IrCu (P-1) by PET-OMAD-S (machine-learned potential) → K_0 217 GPa